Calculated properties

formula	symmetry	case	functional	remark	result
Sc-substituted polar orthorhombic ZrO2 with Sc on 6.25% of cation sites and 1.56% of the O sites vacant to compensate it	-	film orientation (111), -2% biaxial strain, single quasi-random Zr30Sc2O63 supercell, lowest unconstrained path located for switching 32 formula units	HSE06 on r2SCAN+rVV10 geometries	not checked against measurements; its saddle is one of uniform reversal	switching barrier 15.8 meV per formula unit
ferroelectric LiNbO3	R3c	W on Li's site	r2SCAN with HSE06 band edges	spin-orbit coupling matters here, and is left out; less sure for a partly filled d or f shell; the host's gap is unsure	transition level above valence band (+1/-1) 3.99 eV; transition level below conduction band (+1/-1) 1.04 eV